First-principles data

With SevenNet-l3i5 (machine-learned potential), we obtain for a neutral missing Ni atom in SrMg₁₁Ni (C2/m, no. 12) (52-atom simulation cell, with respect to the elemental phases) an E_form of 0.70 eV.
With rVV10, we obtain for PdTeO₃ (P2₁/m, no. 11) a theoretical band gap E_g of 0.55 eV.
With HSE06+D3(BJ), we obtain for an isolated sheet of VPt₃S₂Se₆ (Pm, no. 6) (2 monolayers) (remark: doubtful) a theoretical band gap E_g of 0.52 eV.
With DFT-HSE06, we obtain for Ta substituting for Ti (12-fold site) in Ti₅Se₄ (I4/m, no. 87) (1/15 substitution) an average DOS within approximately ±0.4 eV of the Fermi level of 0.488 states/eV per atom.
With DFT-PBEsol, we obtain for a Ti₃Co₅Al₂(110) slab (P4/mmm, no. 123) (6.2-Å-thick slab) a total magnetic moment per atom of 0.00 μ_B/atom.
Calculations on a neutral missing Ga atom (site 3 of 3) in ordered In₀.₃₇₅Ga₀.₆₂₅N (Cm, no. 8) (32-atom simulation cell, with respect to the elemental phases) with DFT-r2SCAN yield an E_form of 7.29 eV.
With DFT-r2SCAN, we obtain for a neutral missing Ga atom in ordered Sc₀.₂₅Ga₀.₅Al₀.₂₅N (P-4m2, no. 115) (supercell of 32 atoms) (remark: doubtful: the cell, or its vacuum, may be too small for this result) a theoretical largest E_g near the Fermi energy of 0.454 eV and a theoretical energy gap between occupied and unoccupied states of 0.454 eV.
Calculations on Cu2TiF6 (P-31m) with DFT-r2SCAN yield an average volume per atom of 11.8 Å³/atom.
With DFT-r2SCAN, we obtain for a K₂CuO₂(100) slab (I4/mmm, no. 139) (7.7-Å-thick slab) a surface energy per unit area of 0.45 J m-2.
Calculations on a neutral missing C atom (site 4 of 4) in Si₈C₇Ge (Amm2, no. 38) (32-atom simulation cell, with respect to the elemental phases) with PET-OMat-S (machine-learned potential) yield an E_form of 2.21 eV.
Calculations on I substituting for Te in La₅Co₂Te (Fmmm, no. 69) (1/4 substitution) with DFT-PBEsol yield a substitution energy of 0.68 eV.
Calculations on Au substituting for Cu (site 2 of 2) in MgCu₂Zn₁₀ (P-1, no. 2) (1/4 substitution) with r2SCAN+rVV10 yield a substitution energy of -0.11 eV.
With DFT-PBEsol, we obtain for ScRu₂RhGa₄ (R-3m, no. 166) an average DOS within approximately ±0.4 eV of the Fermi level of 0.351 states/eV per atom.
With DFT (LDA), we obtain for a HfTiCu₃(100) slab (P4/nmm, no. 129) (7.9-Å-thick slab) (remark: doubtful: it includes the strain energy of another functional's geometry) a surface energy per unit area of 2.69 J m-2.
With DFT-PBEsol, we obtain for FeNi₄Zn₃ (P4/mmm, no. 123) a formation energy per atom of -0.20 eV atom⁻¹.
With DFT-HSE06, we obtain for ordered PbS₀.₇₅Se₀.₂₅ (Cmmm, no. 65) a theoretical largest E_g near the Fermi energy of 0.785 eV and a theoretical energy gap between occupied and unoccupied states of 0.785 eV.
Calculations on a Pd₅In₂Ge(100) slab (Pbam, no. 55) (14.0-Å-thick slab) with DFT-PBEsol yield a workfunction of 4.46 eV.
With r2SCAN+rVV10, we obtain for Fe substituting for Sn in stannite-type Cu₂ZnSnS₄ (1/4 substitution) a net spin magnetisation per cell of 4.022 μ_B and a largest local magnetic moment (spin contribution) of 3.586 μ_B.
With DFT-HSE06, we obtain for ordered Mg₀.₄Zn₀.₃Cd₀.₃Se₀.₈Te₀.₂ (Cm, no. 8) a theoretical band gap E_g of 1.59 eV.
Calculations on Sc substituting for Y (next to 2 P, 1 S and 3 Se) in Y8P3Se4S (R-3m) (1 in 16) with DFT-r2SCAN yield a substitution energy of 0.54 eV.
Calculations on an In₂Al(001) slab (C2/c, no. 15) (8.9-Å-thick slab) with DFT-PBEsol yield a workfunction of 3.97 eV.
With rev-vdW-DF2, we obtain for Co substituting for Ru in Ru2PtGa3 (P4/mmm) (1 in 8) (remark: doubtful: it includes the strain energy of another functional's geometry) a substitution energy of 0.12 eV.
Calculations on Hf₂TaS₄Se₂ (C2/m, no. 12) with r2SCAN+D3(BJ) yield an average spacing between adjacent layers of 6.055 Å.
Calculations on a post-perovskite CaIrO₃(110) slab (12.1-Å-thick slab) with BLYP (remark: doubtful: it includes the strain energy of another functional's geometry) yield a surface energy per unit area of 1.43 J m-2.